Simulation summary

Ta₄NbVN₆ [P6̄], neutral vanadium-on-Ta antisite defect (site 3 of 3), 36-atom supercell, referenced to the pure elements by SG4 (remark: doubtful: it includes the strain energy of another functional's geometry) → formation energy 0.9 eV
Sc5Si2Sb [Fmmm], neutral Sb vacancy, 32-atom cell, from the pure elements by r2SCAN → formation energy 4.5 eV
PtNi₅GeSi₅ [Pm], neutral vacant Ni site (site 4 of 5), 24-atom supercell, referenced to the pure elements by PET-OMat-S (machine-learned potential) → formation energy 1.5 eV
PdAu₄In₂ [Cmmm], neutral In-on-Au antisite defect (site 2 of 2), 28-atom supercell, referenced to the pure elements by MACE-MPA-0 (machine-learned potential) → formation energy 0.0 eV
LaY₂Al₉ [C2/m], neutral vacant Al site (site 1 of 3), 36-atom supercell, referenced to the pure elements by PBEsol → formation energy 1.5 eV
Ta₂NbWCo₈ [P3m1], neutral W-on-Ta antisite defect (next to 12 Co, 3 Ta and 1 W), 36-atom supercell, referenced to the pure elements by vdW-DF-cx (remark: doubtful: it includes the strain energy of another functional's geometry) → formation energy 0.8 eV
TlHfS₂F [P2₁/m], neutral vacant Hf site, 30-atom supercell, referenced to the pure elements by r²SCAN+SOC (remark: doubtful: it includes the strain energy of another functional's geometry) → formation energy 9.6 eV
Mg₇Sc [I4/mmm], neutral vacant Sc site, magnesium-rich, 72 atoms/cell by r2SCAN → formation energy 1.3 eV
Zr₂Te [C2/m], neutral vacant Zr site (next to 5 Te and 8 Zr), zirconium-rich, 36 atoms/cell by MACE-MPA-0 (machine-learned potential) → formation energy 1.5 eV
Hf₂CoAl₈ [P4/mmm], neutral vacant Al site (site 3 of 3), 33-atom supercell, referenced to the pure elements by optB86b-vdW (remark: doubtful: it includes the strain energy of another functional's geometry) → formation energy 1.8 eV
Ag₃GaBi₃S₈ [R3̄m], neutral vacant Bi site, 30-atom supercell, referenced to the pure elements by PBEsol → formation energy 2.7 eV
Cd4HgZn3Se8 [Cm], neutral Cd-on-Zn antisite (site 1 of 3), 32-atom cell, from the pure elements by r²SCAN+SOC (remark: doubtful: it includes the strain energy of another functional's geometry) → formation energy 0.1 eV
SrLa₄Te₅ [I4/mmm], neutral Sr self-interstitial, 30-atom supercell, referenced to the pure elements by N12 (remark: doubtful: it includes the strain energy of another functional's geometry) → formation energy 3.6 eV
Ge₃Si₂ [I4̄m2], neutral vacant Si site (site 1 of 2), germanium-rich, 30 atoms/cell by r²SCAN+rVV10 → formation energy 3.1 eV
Au₈CuIn₂ [Immm], neutral Cu self-interstitial, 33-atom supercell, referenced to the pure elements by mBEEF (remark: doubtful: it includes the strain energy of another functional's geometry) → formation energy 0.2 eV
MoFe₄Pt [F4̄3m], neutral Fe-on-Pt antisite defect, 24-atom supercell, referenced to the pure elements by r2SCAN (remark: doubtful) → formation energy 1.3 eV
rubidium calcium trichloride [R3c], neutral vacant Rb site, 30-atom supercell, referenced to the pure elements by r2SCAN → formation energy 6.0 eV
Y₆CoSn₂ [P31m], neutral Y-on-Sn antisite defect, 27-atom supercell, referenced to the pure elements by r2SCAN → formation energy 2.4 eV
LuFe₄B [P6/mmm], neutral Lu-on-Fe antisite defect (12-fold site), 36-atom supercell, referenced to the pure elements by r²SCAN+rVV10 (remark: doubtful: it includes the strain energy of another functional's geometry) → formation energy 2.5 eV
MgCu₂Zn₁₀ [P1̄], neutral vacant Cu site, 26-atom supercell, referenced to the pure elements by SevenNet-l3i5 (machine-learned potential) → formation energy 0.6 eV
CdSb₂ [I4₁22], neutral Sb-on-Cd antisite defect, cadmium-rich, 24 atoms/cell by r2SCAN → formation energy 1.7 eV
YZr11 [P6/mmm], neutral Zr vacancy (next to 12 Zr), 36-atom cell, Zr-rich by OFR2 (remark: doubtful: it includes the strain energy of another functional's geometry) → formation energy 1.3 eV
In₂Ga₂Se₃Te, neutral vacant Ga site (next to 1 In, 1 Se and 2 Te) in a sheet, 32-atom supercell, referenced to the pure elements by HSE06 (remark: doubtful: it includes the strain energy of another functional's geometry) → formation energy 2.7 eV
CaAl₂S₂Se₂ [Cccm], neutral vacant Se site, 56-atom supercell, referenced to the pure elements by PBEsol → formation energy 3.2 eV
Yb4As3 [I-43d], neutral Yb vacancy, 28-atom cell, As-rich by HSE06 (remark: doubtful: it includes the strain energy of another functional's geometry) → formation energy 2.1 eV
Hf₄MnFe₃ [P4/mmm], neutral vacant Hf site (next to 4 Fe and 4 Mn), 32-atom supercell, referenced to the pure elements by r2SCAN (remark: doubtful: it includes the strain energy of another functional's geometry) → formation energy 3.9 eV
Mg₅Pd₄In₄ [P1̄], neutral Mg-on-In antisite defect, 26-atom supercell, referenced to the pure elements by r²SCAN+SOC (remark: doubtful: it includes the strain energy of another functional's geometry) → formation energy -0.2 eV
Ba₄SeTe₃ [Pmmm], neutral vacant Ba site (site 1 of 3), 32-atom supercell, referenced to the pure elements by r2SCAN → formation energy 6.8 eV
Y2Au3Al4Sn [P-4m2], neutral Al vacancy (site 1 of 3), 40-atom cell, from the pure elements by r2SCAN → formation energy 2.3 eV
La₂Rh₄AlGe₃ [P4̄m2], neutral Al-on-La antisite defect, 40-atom supercell, referenced to the pure elements by r2SCAN → formation energy 3.1 eV
Ge₁₁Si [P1], neutral Si-on-Ge antisite defect (site 2 of 6), germanium-rich, 36 atoms/cell by r2SCAN → formation energy 0.0 eV
TeSe₂ [C2], neutral vacant Se site, tellurium-rich, 24 atoms/cell by rVV10 → formation energy 1.1 eV